We ran r2SCAN shifted to the HSE06 gap on LaTiOSe2 [C2/m] and found that its refractive index at 589 nm (at 20° from c) is 2.67, its refractive index at 589 nm (at 26° from a) is 3.06 and its refractive index at 589 nm (at 27° from b) is 3.32.
We ran DFT (r2SCAN) on Hf2TaAu [P4/mmm] and found that its nearest neighbours (Hf–Ta) is 2.94 Å and its nearest neighbours (Hf–Au) is 2.96 Å.